First-principles data

Formula & Symmetry & System & Functional & Remark & ΔH_f [eV/atom] \\
\hline
Ag1 Cu4 Ni2 Pt1 & Pmm2 & - & r2SCAN & - & 0.0 \\
CsPrCdTe3 & Cmcm & - & MACE-MPA-0 (machine-learned potential) & - & -1.1 \\
Fe1 Sc4 Te1 & C2/c & - & SevenNet-l3i5 (machine-learned potential) & - & -0.6 \\
Pb1 Pd4 Sc4 Sn1 & P4/m & - & LAK & doubtful: it includes the strain energy of another functional's geometry & -0.7 \\
SrTeF6 & C2/m & - & mBEEF & doubtful: it includes the strain energy of another functional's geometry & -2.9 \\
As4 Ge6 P1 Sb1 & Cm & - & LDA & doubtful: it includes the strain energy of another functional's geometry & 0.0 \\
Ge1 Se1 Sn2 Te3 & Cm & - & LDA & - & -0.1 \\
Pt3Au & Pmmm & - & PBEsol & - & 0.1 \\
La3 Lu1 Ni4 Sn2 & Amm2 & - & PBEsol & - & -0.6 \\
Ni1 Ti1 Zr2 & P4mm & - & r2SCAN & - & -0.2 \\
Rh1 Sr1 Zn1 & P4/nmm & - & r²SCAN+rVV10+SOC & - & -0.4 \\
As2 Au5 Ba2 Sb1 & P4̄m2 & - & MS0 & doubtful: it includes the strain energy of another functional's geometry & -0.5 \\
Au2 Ca7 Pd2 & Imm2 & - & GAM & doubtful: it includes the strain energy of another functional's geometry & -0.4 \\
Mg1 Se1 Te3 Zn3 & Pmm2 & - & PBEsol & - & -0.6 \\
Ge1 Sb1 Te3 & P2₁/m & ultrathin sheet, 1L nanosheet & SevenNet-0 (machine-learned potential) & doubtful: it includes the strain energy of another functional's geometry & -0.1 \\
Nb6Ta5Ti & Immm & - & MACE-MPA-0 (machine-learned potential) & - & 0.0 \\
Cs2 S4 Sn2 Sr1 & C2/m & - & LDA & - & -1.3 \\
Al2 O7 Sm2 Sr1 & I4/mmm & - & vdW-DF2 & - & -3.4 \\
Cu1 Mn1 Sr1 Te3 & P2₁/m & - & r2SCAN & - & -0.8 \\
Ca3 N3 Ta1 & Cmcm & - & rSCAN & doubtful: it includes the strain energy of another functional's geometry & -1.3 \\
Ti2BN & Cmcm & - & HSE06 & doubtful: it includes the strain energy of another functional's geometry & -1.4 \\
Cr3 Rh4 & C2/m & - & MACE-MPA-0 (machine-learned potential) & - & 0.0 \\
Cu1 Mg1 Pd2 & Fm3̄m & - & r2SCAN & - & -0.5 \\
C₇NH₃Se & P1 & - & PET-OMat-S+D3(BJ) (machine-learned potential) & - & 0.1 \\